- GdCu2Si2 in I4/mmm, (001) surface, ending in half a plane of Gd over Si: r²SCAN work function 2.99 eV
- Ca₂LiSi₃ in Pnnm, (100) facet, top layer half a layer of Li, then Si: r²SCAN work function 3.78 eV
- Cu₂SrGe₂ in I4/mmm, (103) facet, top layer Cu, then Ge: r²SCAN work function 3.63 eV
- RuNi₃La₂ in R3̄m, (011̄2) facet, top layer La, then NiRu: r²SCAN work function 2.17 eV
- ZnCu₂GeSe₂S₂ in Fmm2, (010) facet, top layer ZnGeS₂, then Cu₂Se₂: r²SCAN work function 5.48 eV
- Ti₄C₃N in R3̄m, (011̄2) facet, top layer half a layer of C, then 2 Ti: r²SCAN work function 4.50 eV
- Al₂Cu₂Ni₂TiZr in P4̄m2, (101) facet, top layer half a layer of Cu, then ZrTi: r²SCAN work function 3.20 eV
- Al₂₀V₂Y in Fd3̄m, (110) facet, top layer 0.5 Al (out of 5 Al), then YVAl₅, 5 Al and 2 Al: r²SCAN work function 4.21 eV
- CrNb4S8 in P63/mmc, (0001) surface, ending in Cr over 4 S: r²SCAN work function 3.42 eV
- Ir₂Zr₃Y in Pmc2₁, (011) facet, top layer YZrIr, then Zr: r²SCAN work function 3.53 eV
- Sn₇Mn₅ in I4mm, (100) facet, top layer 2 Sn, then Mn: r²SCAN work function 4.28 eV
- Zn₅Sc₃ in I4/mmm, (101) facet, top layer half a layer of Zn, then Zn and Sc: r²SCAN work function 4.01 eV
- CaScMg6 in P-6m2, (10-11) surface, ending in ScMg over CaMg: r²SCAN work function 3.15 eV
- Al₁₀Mn in Fd3̄m, (110) facet, top layer 3 Al (out of 5 Al), then MnAl: r²SCAN work function 4.30 eV
- BiIn₃Te in P2₁/m, (100) facet, top layer half a layer of In, then In and Bi: r2SCAN+rVV10 work function 4.11 eV
- IrRhVMg in P4mm, (100) facet, top layer half a layer of RhIr, then MgV: r²SCAN work function 3.97 eV
- RhPd₂Te₄ in C2/m, (100) facet, top layer Pd, then Te: r²SCAN work function 4.90 eV
- SrAu2Al in Pnma, (001) surface, ending in Au over Al: r²SCAN work function 3.44 eV
- MoWZr in Imma, (110) facet, top layer WMo, then Zr: r²SCAN work function 3.86 eV
- CsCl-type ruthenium monosilicide in Pm3̄m, (111) facet, top layer Ru, then Si: r²SCAN work function 4.40 eV
- CuSi₂P₃ in Imm2, (011) facet, top layer P, then Si: r²SCAN work function 4.38 eV
- Bi₂SnLa₄ in I4̄2d, (101) facet, top layer half a layer of Bi, then La and Bi: r2SCAN+rVV10 work function 3.31 eV
- Pd₂LuSi₂ in I4/mmm, (001) facet, top layer half a layer of Si, then 2 Pd: r²SCAN work function 4.74 eV
- Bi₆Al₂Ca₅ in Pbam, (010) facet, top layer half a layer of CaBi₂, then Ca: r2SCAN+rVV10 work function 3.86 eV
- Zr₃HfO in Pm3̄m, (110) facet, top layer 2 Zr, then HfZrO: r²SCAN work function 3.18 eV
- Cu₃Ca₂Si in Cm, (001) facet, top layer Ca, then Cu and Si: r²SCAN work function 2.50 eV
- WZnN₂ in P6₃mc, (0001) facet, top layer N, then W: r²SCAN work function 6.83 eV
- Pt3In7 in Im-3m, (100) surface, ending in PtIn4 over 2 In: r²SCAN work function 4.36 eV
- Sc2Zn3 in Cmcm, (010) surface, ending in Sc over Zn: r²SCAN work function 3.03 eV
- Pt8Al21 in I41/a, (100) surface, ending in half a plane of Al over Al and Al: r²SCAN work function 4.27 eV
- Fe₂Sr₃O₇ in I4/mmm, (103) facet, top layer O, then half a layer of Sr and FeO: r²SCAN work function 4.29 eV
- La₂CP in P1, (100) facet, top layer La, then 2 P: r²SCAN work function 2.87 eV